| Formula | Symmetry | Functional | Remark | Formation energy referenced to the I41/a phases of HfZrO<sub>4</sub> and HfTiO<sub>4</sub> [meV per atom] |
|---|---|---|---|---|
| ordered Hf<sub>0.5</sub>Zr<sub>0.25</sub>Ti<sub>0.25</sub>O<sub>2</sub> | I-4 | DFT-PBEsol | doubtful: the cell and its end members may not have kept one structure | 3.828 |